Calculated properties

compound & theory & d(Ti–Cl) at the transition state for the bond being cleaved [Å] & magnitude of the imaginary frequency at the transition state in the rigid-slab approximation [cm-1] & net Bader charge on the adsorbate in the activated complex [e] & ZPE correction to the forward barrier [eV] \\
\hline
the reaction Ti(CH3)Cl3* → Ti(CH3)Cl2* + Cl* on N/Ti-terminated TiN(100) & rev-vdW-DF2 & 3.79 & 58 & -0.87 & -0.02 \\
loss of one Cl atom from adsorbed TiCl2 to the Si/Ti-terminated Ti5Si3(0001) surface, leaving TiCl* and Cl* & rev-vdW-DF2 & 2.83 & 84 & -0.24 & -0.01 \\